Computed values

PBEsol predicts that V₃MoC₄ (space group P4/mmm) (keeping the V₃CrC₄ lattice) has an electronic DOS in a window of about ±0.2 eV centered on the Fermi energy of 0.483 states/eV per atom, a Voigt–Reuss–Hill shear modulus of 254.5 GPa, a Hill Young's modulus EH of 638.2 GPa, a c11 of 757.8 GPa, a c12 of 366.4 GPa and a c13 of 180.6 GPa.